polar orthorhombic ZrO2 (space group 29) with cation-site Lu at 6.25% and compensating O vacancies on 1.56% of the O sublattice, polar-phase (111) in-plane lattice, ε∥ = -2%, this phase in its lowest-energy epitaxial orientation, single quasirandom Zr30Lu2O63 supercell / r2SCAN+rVV10 / mean Bader charge of Lu: 2.20 e / mean Bader charge of Zr: 2.68 e / mean Bader charge of O: -1.35 e